1. MgO [Fm-3m], Li on Mg's site next to a vacancy of O, charge 0, spin 1/2, about C4v symmetry, nucleus: Mg with 5 O at 2.04 to 2.12 Å, 3.12 Å from the atom with the most spin, mean of 4 alike: r²SCAN on HSE06 geometries ²⁵Mg quadrupolar coupling constant C_Q 6.32 MHz, Voronoi spin population of the atom 0.127 electrons